Calculated properties

When Cd substituting for In (site 1 of 2) in CrAu12In3 (P4/mmm) (1 in 6) is calculated with WC (remark: doubtful: it includes the strain energy of another functional's geometry), the ΔE_sub is -0.15 eV. We ran DFT (PBEsol) on Ta3W4Cr (P4/mmm) and found that its E_form is -0.04 eV atom⁻¹. We ran hybrid DFT (HSE06) on Cd substituting for Pd (site 1 of 5) in MgPd14Sb (P4/mmm) (1 in 28) and found that its ΔE_sub is -1.31 eV. We ran PBEsol+DMFT on orthorhombic Mn5FeCo6 (Cmmm) and found that its calculated bandgap energy is 0.00 eV. When a Nb atom occupying a Sc lattice site (Nb_Sc) in delafossite ScCuO2 (R-3m) (1 in every 7 substituted) is calculated with DFT (r2SCAN), the cell length a is 3.225 angstrom, the lattice parameter c is 17.14 angstrom, the average distance from the dopant site to its 6 nearest neighbors is 2.138 angstrom and the lattice volume change on a per-atom basis is 0.317 %. When a neutral Li vacancy defect (Vac_Li) in tetragonal Li4NpO5 (I4/m) (cell size N_atoms = 30) is calculated with hybrid DFT (HSE06) (remark: doubtful), the calculated largest eigenvalue gap in the neighborhood of the Fermi level is 2.276 eV. We ran r2SCAN+rVV10 on tetragonal LaRhNiAl2 (P4/nmm) and found that its E_form is -0.73 eV atom⁻¹. We ran PET-MAD-S 1.6 (machine-learned potential) on Ir substituting for Pb in PbO2 (Pnma) (1 in 8) and found that its ΔE_sub is 0.65 eV. When hexagonal LuTeH (11-20) (P-6m2) (7.7 Å thick) is calculated with r2SCAN+D3(BJ)-ATM+SOC, the surface energy σ is 0.89 J/m². When a Zr atom occupying a Hf lattice site (Zr_Hf) in tetragonal Sc5HfCu4 (P4/mmm) (1 in every 4 substituted) is calculated with DFT (r2SCAN), the cell length a is 3.217 angstrom, the lattice parameter c is 17.63 angstrom, the average distance from the dopant site to its 12 nearest neighbors is 3.216 angstrom and the lattice volume change on a per-atom basis is 0.163 %. We ran OFR2 on a W atom occupying a Ti lattice site (W_Ti) in half-Heusler TiPtGe (1 in every 8 substituted) (remark: doubtful: the moment doesn't fit the electron count, so bands are partly filled on this k-mesh) and found that its total magnetization of the cell is 1.778 Bohr magnetons and its largest local magnetic moment (spin contribution) is 0.841 Bohr magnetons. We ran DFT (r2SCAN) on the (100) surface of Ga5As3Sb2 (I-4m2) (6.2 Å film) and found that its calculated direct band gap is 0.547 eV. As measured, GaAs0.6Sb0.4 (alloy, F-43m) has a band gap of 0.95 eV (298 K, E0 transition; flash-evaporated films and bulk samples, optical measurement). We ran OFR2 on a neutral P interstitial in Al4P3As (Amm2) (32-atom cell) and found that its calculated largest eigenvalue gap in the neighborhood of the Fermi level is 0.273 eV and its calculated electronic gap between occupied and empty levels is 0.000 eV. When orthorhombic CaMgB8 (Pmn2_1) is calculated with DFT (PBEsol), the E_form is -0.23 eV atom⁻¹. When a neutral O vacancy defect (Vac_O) (next to 2 Ta and 1 Ti) in monoclinic MgTiTa2O8 (C2) (48-atom supercell, elemental reference states) is calculated with DFT (PBEsol) (remark: doubtful: the cell isn't fully relaxed), the energy of formation is 5.38 eV. When orthorhombic ordered Cd0.75Hg0.25Se0.75S0.25 (Amm2) is calculated with Stillinger-Weber (force field), the GH is 29.62 GPa, the Hill-averaged Young's modulus is 75.50 GPa, the ω_max(Γ) of the simulation cell is 342.8 cm^-1, the energy relative to the composition-weighted average of Cd3HgS4 and Cd3HgSe4 in their Amm2 forms is 1.709 meV atom⁻¹, the VRH Poisson's ratio is 0.274 and the speed of sound (longitudinal, polycrystalline) is 3.921 km s⁻¹.